First-principles data

With PET-OMAD-S (machine-learned potential), we obtain for HfPbSi4N8 in Pm, No. 6 (remark: without LO-TO splitting) a top zone-centre optical mode of 1014 cm⁻¹.